Calculated properties

| Formula | Symmetry | Case | Theory | Remark | Result |
|---|---|---|---|---|---|
| alpha-aluminum oxide | R-3c | Y_Al-Y_Al pair, charge +1, spin 1/2, about C1 symmetry, nucleus: O with 4 Al at 1.86 to 1.99 Å, 2.57 Å from the atom with the most spin | DFT-HSE06 | - | isotropic part of the ¹⁷O hyperfine tensor -6.24 MHz; axial component of the ¹⁷O hyperfine tensor, (A∥ − A_iso)/2 -8.31 MHz; e²qQ/h for ¹⁷O 1.81 MHz; EFG asymmetry parameter η 0.69; Voronoi spin population of the atom 0.045 electrons; integrated s spin density inside the atomic PAW sphere 0.001 electrons |
| monoclinic hafnia | P21/c | Se_O center, charge +1, spin 1/2, on the O site with 3 Hf at a mean 2.08 Å, about C1 symmetry, nucleus: O with 4 Hf at 2.13 to 2.32 Å, 2.93 Å from the atom with the most spin | PBEsol on HSE06 geometries | this charge is never the stable one | isotropic part of the ¹⁷O hyperfine tensor -8.28 MHz; axial component of the ¹⁷O hyperfine tensor, (A∥ − A_iso)/2 -3.05 MHz; e²qQ/h for ¹⁷O -0.94 MHz; Voronoi spin population of the atom 0.021 electrons |
| monoclinic ZrO2 | P21/c | Ga on Zr's site, charge +2, spin 3/2, about C1 symmetry, nucleus: O with 1 Ga at 1.92 Å and 3 Zr at 2.22 to 2.47 Å, 3.25 Å from the atom with the most spin | PBEsol on HSE06 geometries | a lower, rearranged state exists | isotropic part of the ¹⁷O hyperfine tensor -1.61 MHz; axial component of the ¹⁷O hyperfine tensor, (A∥ − A_iso)/2 -2.80 MHz; e²qQ/h for ¹⁷O -2.43 MHz; Voronoi spin population of the atom 0.055 electrons |
| HfZrO4 | Pc | Al on Zr's site next to Ta on Hf's site, polar orthorhombic phase, Hf and Zr in alternate (001) planes, charge -1, spin 1/2, about C1 symmetry, nucleus: O with 2 Zr at 2.10 to 2.22 Å, 1 Ta at 2.16 Å and 1 Hf at 2.25 Å, 2.16 Å from the atom with the most spin | PBEsol on HSE06 geometries | - | isotropic part of the ¹⁷O hyperfine tensor 0.63 MHz; axial component of the ¹⁷O hyperfine tensor, (A∥ − A_iso)/2 -4.13 MHz; e²qQ/h for ¹⁷O -1.88 MHz; Voronoi spin population of the atom 0.040 electrons |